HSE06 at r2SCAN's lattice predicts that the tin–lithium complex (Sn(Si)–Li(i)) in diamond cubic Si (q = +1, C2v) has an average Li–Si bond length (4 bonds of the defect Li, 64-site supercell, single k-point) of 2.456 Å.